Calculated properties

| Crystal | Space group | System | Theory | Remark | Interatomic distance of the most elongated K-O neighbor pair at 45% strain in tension [Å] |
|---|---|---|---|---|---|
| KTaO3 (potassium tantalate) | Pm-3m | cubic perovskite, [110] uniaxial-stress tensile loading, transverse and shear stresses relaxed | DFT-r2SCAN | run without spin, though a magnetic state lies lower at the highest stress; past the first instability in r2SCAN | 4.091 |